[revTPSS] TiSn3S4Se4 (C2/m) (remark: doubtful: it includes the strain energy of another functional's geometry): E_f = -0.6 eV per atom
[PET-OMat-S (machine-learned potential)] Rb2PtGe2 (P-3m1, no. 164): E_f = -0.1 eV per atom